Simulation summary

At the r²SCAN+rVV10 level, a 5-atom Sn cluster on CH3-terminated Si(111), with one CH3 per top-layer Si atom (minimum-energy surface-parallel geometry) (remark: may include a change of the surface itself; the flat form isn't level) shows a shortest Sn-Sn bond length in the cluster of 2.83 Å, a minimum distance to surface H atoms of 3.19 Å, an overall charge state of the cluster from Bader charge analysis of 0.08 e, a net spin magnetisation of the cluster by Hirshfeld partitioning of 1.9 μ_B and an adhesion energy relative to the free cluster frozen in its supported geometry (positive = bound) of 0.58 eV.
According to r²SCAN+rVV10, a 5-atom Sn cluster on 4H-SiC(0001), with one H on each top Si atom (lowest heaped or upright form) has a shortest Sn-Sn bond length in the cluster of 2.81 Å, a minimum distance to surface H atoms of 2.86 Å, an overall charge state of the cluster from Bader charge analysis of 0.06 e, a net spin magnetisation of the cluster by Hirshfeld partitioning of 0.0 μ_B and an adhesion energy relative to the free cluster frozen in its supported geometry (positive = bound) of 0.49 eV.
According to r²SCAN+rVV10, a supported tin cluster of 4 atoms on uncovered CoSi2(111) (Si-Co-Si trilayer-terminated) (minimum-energy surface-parallel geometry) has a shortest Sn-Sn bond length in the cluster of 3.05 Å, a minimum distance to surface Co atoms of 2.69 Å, an overall charge state of the cluster from Bader charge analysis of 1.24 e, a net spin magnetisation of the cluster by Hirshfeld partitioning of 0.0 μ_B and an adhesion energy relative to the free cluster frozen in its supported geometry (positive = bound) of 9.51 eV.